AgBi2O3F in P21/m / r²SCAN+rVV10 / averaged Ag self-IFC 102 N/m / averaged Bi self-IFC 204 N/m / averaged O self-IFC 137 N/m / averaged F self-IFC 51 N/m
SrSb2F12 in P-1 / r²SCAN+rVV10 / averaged Sr self-IFC 76 N/m / averaged Sb self-IFC 809 N/m / averaged F self-IFC 166 N/m
SrCa2Sb2 in P-3m1 / r²SCAN+rVV10 / averaged Sr self-IFC 48 N/m / averaged Ca self-IFC 71 N/m / averaged Sb self-IFC 79 N/m
Li2ZnGeS4 in Pc / DFT (r2SCAN) / averaged Li self-IFC 48 N/m / averaged Zn self-IFC 109 N/m / averaged Ge self-IFC 269 N/m / averaged S self-IFC 142 N/m